DFT results

Sn2GeS6, isolated sheet, lattice parameters set to Sn2GeSe6 values by PBEsol → valence band maximum below the vacuum level 6.93 eV
GeS, sheet, on the lattice of GeSe by PBE → valence band maximum below the vacuum level 5.24 eV
BiSnSbTe4, isolated sheet by PW91 → valence band maximum below the vacuum level 5.14 eV
GeSb2Te4, isolated sheet, uniaxial Δa/a_0 = +1%, with a the shortest lattice vector by PBE → valence band maximum below the vacuum level 4.95 eV
GaS, isolated sheet, uniaxially strained in-plane by -0.8%, normal to a shortest lattice vector by HSE06@PBE → valence band maximum below the vacuum level 6.79 eV
WSSe, isolated sheet by LAK (remark: doubtful) → valence band maximum below the vacuum level 5.22 eV
MoS2, sheet, +2% uniaxial strain along a shortest lattice vector, other dimensions held by PBE+SOC → valence band maximum below the vacuum level 5.87 eV
PbO, isolated sheet by r2SCAN → valence band maximum below the vacuum level 4.79 eV
W2SSe3, isolated sheet, uniaxially strained in-plane by +1%, normal to a shortest lattice vector by r2SCAN (remark: doubtful) → valence band maximum below the vacuum level 5.32 eV
BiSbTe3, isolated sheet, in-plane strain: +6%, biaxial by HSE06@PBE (remark: doubtful) → valence band maximum below the vacuum level 5.62 eV
CrBr3, isolated sheet, in-plane strain: +0.5%, biaxial by r2SCAN+rVV10 → valence band maximum below the vacuum level 7.04 eV
Sn2ZrS6, isolated sheet, in-plane strain: -1%, biaxial by PBE → valence band maximum below the vacuum level 6.58 eV